First-principles data

[DFT (r2SCAN)] interstitial C near the interface of nitrided SiO2 on the polar faces of 4H-SiC, 0.4 Å into the 4H-SiC from interface 1, the Si face, (0001), of 4H-SiC against nitrided SiO2, bonded to 4 Si at charge +2, bonded to 4 Si at charge -2 (remark: one site in one model; one charge is only metastable; the defect moves or rebonds away from this site; a charge may be bound only by the small cell; its depth differs with its charge; the same calculation in HSE06 missed its lab check): defect level (+2/+1) above EV of 4H-SiC = -0.62 eV